formula & symmetry & case & functional & result \\
\hline
BaHgTe$_{2}$ & Pca2$_{1}$ & - & r2SCAN+rVV10 & D$_{calc}$ 6.58 g/cm3; energy relative to competing phases 35 meV per atom; atomization energy per atom 3.10 eV per atom \\
Nb$_{2}$Ni$_{5}$Cu & Pm & (2 0 $\bar{1}$) slab, non-spin-polarized & r²SCAN & γ$_{surf}$ 2.4 J/m2 \\
Dy$_{3}$Rh$_{4}$Ge$_{13}$ & Pm$\bar{3}$n & (1 0 0) slab & r²SCAN & γ$_{surf}$ 1.1 J/m2 \\
KAs$_{3}$O$_{6}$ & P2$_{1}$ & - & r²SCAN & self-trapping energy E$_{ST}$ for electrons 0.75 eV; depth of the electron polaron state below the conduction band minimum 2.62 eV; E$_{ST}$ (electron localised on a metal or metalloid) 0.75 eV \\
NaCuReCl6 & P21 & - & HSE06 & computed smallest valence-to-conduction band separation at the same k-point 2.50 eV; computed E$_{g}$ (with SOC) 2.34 eV \\
LiHgBO$_{3}$ & P$\bar{6}$ & - & r²SCAN & ion-clamped dielectric constant (r²SCAN) 3.87 \\
Re23OsAl24Si24 & Amm2 & - & r²SCAN & cell volume per atom 13 Å^3/atom \\
Li$_{4}$MgPd$_{4}$Ga & Cmmm & (0 1 0) slab, sites: 2 & RPA, on RPBE's structures & H adsorption energy (RPA) -0.35 eV; adsorption energy of CO in the random phase approximation -0.17 eV; E$_{ads}$(H) − E$_{ads}$(CO) (RPA) -0.18 eV \\